Computed values

A 2D sheet of orthorhombic GeS in Pnma, No. 62 (5 layers) was studied in rVV10, where its cleavage energy E_cl equals 0.55 J/m².

A (001)-oriented slab of PtNi2 (about 12 Å thick ({110} on the underlying cubic axes)) was studied in r2SCAN, where its mean density of states in a window of roughly ±0.2 eV centred on E_F equals 1.172 states/eV per atom, its spin polarisation of the electronic states near the Fermi level equals -72.52 % and its highest spin magnetic moment among all atomic sites equals 1.074 μB.

Zn4SSeTe2 in Cm, No. 8 was studied in r2SCAN, where its m_h* (harmonic average over directions) equals 0.264 m_0.

Hf2ZrVTiN5 in Imm2 was studied in PET-OMat-S (machine-learned potential), where its average volume per atom equals 10.9 A^3/atom.

defect chalcopyrite CdGa2Se4 in I-4, No. 82 was studied in PET-OMAD-S+D3(BJ) (machine-learned potential), where its formation enthalpy equals -0.54 eV atom⁻¹.

Within PBEsol, the (001) surface of ZrS2 in P21/c (12.4 Å film) is found to have an electron affinity χ of 4.46 eV.

Pd2GeSi in Pmn2_1, No. 31 was studied in PET-OMAD-S (machine-learned potential), where its lowest optical phonon frequency at Γ (imaginary shown as negative) equals 94.72 cm^-1.

Within PBE+D3, the (11-20) face of MgCdZn3Se5 in R3m, No. 160 (4.1 Å film) is found to have an E_vac − E_VBM of 5.94 eV.

CsKB6H6 in F-43m, No. 216 was studied in r²SCAN0, where its computed energy gap equals 6.51 eV.

As_Ge (next to 1 Ge and 3 Sn) in SnGeSi in P3m1, No. 156 (1 in 8) was studied in r2SCAN (remark: doubtful), where its mean density of states in a window of roughly ±0.4 eV centred on E_F equals 0.145 states/eV per atom.

The (010) face of MgZn2S3 in Cc, No. 9 (17.2 Å film) was studied in PBE0@PBE, where its E_vac − E_VBM equals 7.23 eV.

Within PBEsol, the (110) surface of zinc-blende SiGe in F-43m (5.9 Å film, hydrogen-capped) is found to have a computed energy gap of 1.44 eV. In the lab, Si0.5Ge0.5 (alloy, amorphous) shows an optical gap of 1.45 eV (film, hydrogenated a-Si,Ge:H, about 50 at.% Ge, glow discharge, Tauc plot).

A (0001)-oriented slab of GaAlO3 (about 9 Å thick) was studied in HSE06@PBE, where its computed energy gap equals 5.23 eV.

Within PBE, a 2D sheet of CdI2-type GeI2 in P-3m1, No. 164 (2 layers) is found to have an electron affinity χ of 3.74 eV.

The (001) face of NaCl-type ThN (12.8 Å film) was studied in r2SCAN, where its surface energy equals 1.30 J/m².

Within PBE+D3(BJ), the (110) face of antifluorite Mg2Sn (9.5 Å film) (remark: doubtful: it includes the strain energy of another functional's geometry) is found to have a surface energy of 0.81 J/m².